Computed values

zinc/F-terminated diamond(001) was studied in r2SCAN meta-GGA, where its interfacial energy γ equals -3.48 J/m2.